[r2SCAN-D4//ωB97X-D3(BJ)] gas-phase dissociative electron attachment e⁻ + SnCl2(OMe2) → SnCl(OMe2)⁻ (as loosely held pieces) + Cl (remark: not checked against measurements): 0 K thermochemical threshold energy = 3.03 eV
[B2GP-PLYP-D3(BJ)//ωB97X-D3(BJ)] gas-phase ion-pair formation e⁻ + GaMe2Br → GaMe2⁺ + Br⁻ + e⁻ (remark: not checked against measurements): 0 K thermochemical threshold energy = 6.77 eV
[PBE0-D3(BJ)//ωB97X-D3(BJ)] gas-phase DEA reaction SiCl3(OCH2CF3) + e⁻ → SiCl2(OCH2CF3) + Cl⁻ (remark: not checked against measurements): 0 K thermochemical threshold energy = 1.15 eV
[r2SCAN-D4//ωB97X-D3(BJ)] gas-phase ion-pair formation e⁻ + InMe2(OH) → InMe2⁺ + OH⁻ + e⁻ (remark: not checked against measurements): 0 K thermochemical threshold energy = 8.13 eV
[PBE0-D3(BJ)//ωB97X-D3(BJ)] the gas-phase dissociative electron attachment e⁻ + RuF2Cl2 → RuFCl2⁻ + F (remark: not checked against measurements; a ground state's spin is unsure): 0 K thermochemical threshold energy = -0.25 eV
[B2GP-PLYP-D3(BJ)//ωB97X-D3(BJ)] gas-phase DEA reaction SiHClI + e⁻ → SiHCl + I⁻ (remark: not checked against measurements): 0 K thermochemical threshold energy = -0.95 eV
[B2GP-PLYP-D3(BJ)//ωB97X-D3(BJ)] the gas-phase dissociative ionization e⁻ + Zn(allyl)Me → ZnMe⁺ + allyl + 2 e⁻ (remark: not checked against measurements): 0 K thermochemical threshold energy = 9.67 eV
[ωB97M-V//ωB97X-D3(BJ)] gas-phase EI fragmentation pathway Ta(SiCl3)Cl4 + e⁻ → Ta(SiCl3)Cl3 + Cl⁺ + 2e⁻ (remark: not checked against measurements): 0 K thermochemical threshold energy = 16.68 eV
[ωB97M-V//ωB97X-D3(BJ)] the gas-phase dissociative electron attachment e⁻ + WCl5(NHMe) → WCl5 + NHMe⁻ (remark: not checked against measurements): 0 K thermochemical threshold energy = 1.65 eV
[CCSD(T)//ωB97X-D3(BJ)] gas-phase dissociative ionization e⁻ + GeMe(NH2)2 → GeMe(NH2) + NH2⁺ + 2 e⁻ (remark: not checked against measurements): 0 K thermochemical threshold energy = 13.00 eV
[ωB97M-V//ωB97X-D3(BJ)] electron-induced heterolytic cleavage HfHF2 → HfHF⁺ + F⁻ in the gas phase (remark: not checked against measurements): 0 K thermochemical threshold energy = 10.84 eV
[PBE0-D3(BJ)//ωB97X-D3(BJ)] the gas-phase ion-pair formation e⁻ + Ti(NMe2)(OH) → Ti(NMe2)⁺ + OH⁻ + e⁻ (remark: not checked against measurements): 0 K thermochemical threshold energy = 9.41 eV
[CCSD(T)//ωB97X-D3(BJ)] gas-phase ion-pair formation e⁻ + AlMe3(SMe2) → AlMe2(SMe2)⁺ + CH3⁻ + e⁻ (remark: not checked against measurements): 0 K thermochemical threshold energy = 8.48 eV
[r2SCAN-D4//ωB97X-D3(BJ)] gas-phase ion-pair formation e⁻ + SH(OEt) → S(OEt)⁺ + H⁻ + e⁻ (remark: not checked against measurements): 0 K thermochemical threshold energy = 10.96 eV
[r2SCAN-D4//ωB97X-D3(BJ)] the gas-phase dissociative electron attachment e⁻ + Ge(OH)(dmap) → Ge(OH)⁻ + dmap, dmap: 1-dimethylamino-2-propoxo (remark: not checked against measurements): 0 K thermochemical threshold energy = 3.40 eV
[r2SCAN-D4//ωB97X-D3(BJ)] gas-phase EI fragmentation pathway SrI2 + e⁻ → SrI + I⁺ + 2e⁻ (remark: not checked against measurements): 0 K thermochemical threshold energy = 14.08 eV
[ωB97M-V//ωB97X-D3(BJ)] gas-phase dissociative electron attachment e⁻ + LaCl3(NHMe2) → LaCl2(NHMe2)⁻ + Cl (remark: not checked against measurements): 0 K thermochemical threshold energy = 5.03 eV
[PBE0-D3(BJ)//ωB97X-D3(BJ)] Br-atom loss on electron ionization of gaseous ZrCl2Br2 (products: ZrCl2Br⁺ + Br + 2 e⁻) (remark: not checked against measurements): 0 K thermochemical threshold energy = 11.95 eV
[r2SCAN-D4//ωB97X-D3(BJ)] formation of a rearranged MoHCl⁺ ion via e⁻ + Mo(O)HCl → MoHCl⁺ + O + 2e⁻ in the gas phase (remark: not checked against measurements): 0 K thermochemical threshold energy = 15.06 eV
[ωB97M-V//ωB97X-D3(BJ)] gas-phase dissociative ionization e⁻ + BEt3 → BEt2 + C2H5⁺ + 2 e⁻ (remark: not checked against measurements): 0 K thermochemical threshold energy = 12.31 eV
[ωB97M-V//ωB97X-D3(BJ)] gas-phase dissociative ionization e⁻ + MoO2(OMe) → MoO2 + OCH3⁺ (rearranged) + 2 e⁻ (remark: not checked against measurements): 0 K thermochemical threshold energy = 11.54 eV
[r2SCAN-D4//ωB97X-D3(BJ)] the gas-phase dissociative ionization e⁻ + ZrCpCl → ZrCp⁺ + Cl + 2 e⁻ (remark: not checked against measurements): 0 K thermochemical threshold energy = 11.04 eV
[r2SCAN-D4//ωB97X-D3(BJ)] gas-phase ion-pair formation e⁻ + GeH2(NCMe) → GeH(NCMe)⁺ + H⁻ + e⁻, NCMe: acetonitrile (remark: not checked against measurements): 0 K thermochemical threshold energy = 8.43 eV
[B2GP-PLYP-D3(BJ)//ωB97X-D3(BJ)] the gas-phase dissociative electron attachment e⁻ + RuF(OH) → Ru(OH)⁻ + F (remark: not checked against measurements; a ground state's spin is unsure): 0 K thermochemical threshold energy = 4.14 eV
[ωB97M-V//ωB97X-D3(BJ)] gas-phase dissociative attachment (e + Ti(NCO)4 → NCO⁻ + Ti(NCO)3) (remark: not checked against measurements): 0 K thermochemical threshold energy = 0.41 eV
[PBE0-D3(BJ)//ωB97X-D3(BJ)] gas-phase ion-pair formation e⁻ + Zn(EtCp) → Zn⁺ + EtCp⁻ + e⁻ (remark: not checked against measurements): 0 K thermochemical threshold energy = 8.29 eV
[PBE0-D3(BJ)//ωB97X-D3(BJ)] gas-phase dissociative electron attachment e⁻ + AuCl(CNMe) → Au(CNMe) + Cl⁻, CNMe: methyl isocyanide (remark: not checked against measurements): 0 K thermochemical threshold energy = 1.28 eV
[CCSD(T)//ωB97X-D3(BJ)] the gas-phase dissociative ionization e⁻ + Al(OMe)3 → Al(OMe)2⁺ + OCH3 + 2 e⁻ (remark: not checked against measurements): 0 K thermochemical threshold energy = 11.77 eV
[ωB97M-V//ωB97X-D3(BJ)] gas-phase dissociative ionization e⁻ + AcOtBu → tBu + OAc⁺ (rearranged) + 2 e⁻, parent molecule: tert-butyl acetate: 0 K thermochemical threshold energy = 11.40 eV
[r2SCAN-D4//ωB97X-D3(BJ)] gas-phase dissociative ionization e⁻ + SnH2Et → SnHEt⁺ + H + 2 e⁻ (remark: not checked against measurements): 0 K thermochemical threshold energy = 9.86 eV
[ωB97M-V//ωB97X-D3(BJ)] the gas-phase dissociative ionization e⁻ + AsOF2 → AsF2⁺ + O + 2 e⁻ (remark: not checked against measurements): 0 K thermochemical threshold energy = 12.34 eV
[PBE0-D3(BJ)//ωB97X-D3(BJ)] Br-atom loss on electron ionization of gaseous VOBr (products: VO⁺ + Br + 2 e⁻) (remark: not checked against measurements): 0 K thermochemical threshold energy = 11.16 eV